Simulation summary

Sc7Hf2TaN10 (scandium hafnium tantalum nitride) (space group P2/m, #10), (10-2)-oriented surface / r²SCAN / surface energy 1.74 J/m2
Mn2Ni8Ga3Al2Si (space group R3m, #160), (0001)-oriented surface / r²SCAN / surface energy 1.76 J/m2
Sn2As3P (space group Imm2), (100) surface / r²SCAN / surface energy 0.73 J/m2
Ti2SnO6 (titanium tin oxide) (space group P321, #150), (03-32)-oriented surface / r²SCAN / surface energy 1.25 J/m2
Y2Sc4SiS5 (space group Cmmm, #65), (100)-oriented surface / r²SCAN / surface energy 0.61 J/m2
MgZr7O15 (magnesium zirconium oxide) (space group P-1, #2), (1-31)-oriented surface / r²SCAN / surface energy 1.06 J/m2
Cu2MgGeTe4 (space group I-42m, #121), (001)-oriented surface / r²SCAN+rVV10 (remark: may be polar) / surface energy 0.91 J/m2
LiCuAs (lithium copper arsenide) (space group F-43m, #216), (331)-oriented surface / PBEsol / surface energy 0.91 J/m2
SrAcGaTiO6 (space group P21/m), (012) surface / r²SCAN / surface energy 1.29 J/m2
intermetallic Fe2CoRh (space group Fm-3m, #225), (331)-oriented surface / r²SCAN / surface energy 2.46 J/m2
In2TiSe5 (space group C2/m), (001) surface / r²SCAN / surface energy 0.12 J/m2
Hf2BAs (space group P63/mmc), (10-10) surface / r²SCAN / surface energy 1.73 J/m2